Calculated properties

With r²SCAN+rVV10, we obtain for Mo<sub>13</sub>N<sub>24</sub> (P-6m2, no. 187) a density of 7.51 g/cm³, an energy above competing phases of 34 meV/atom, a cohesive energy of 5.69 eV/atom and a states at Fermi level of 0.08 per eV per atom.

With r²SCAN+rVV10, we obtain for rock-salt SrO a density of 5.07 g/cm³, an energy above competing phases of -847 meV/atom and a cohesive energy of 5.44 eV/atom. In experiments on it, the density is 4.99 g/cm³ (cubic, single crystal, 300 K) and the cohesive energy is 240.9 kcal/mol (experimental atomization energy per formula unit).